formula  space group  case  functional  remark  E_vac − E_CBM [eV]
GaTe  R3m  sheet, 2 layers  rev-vdW-DF2  doubtful  4.25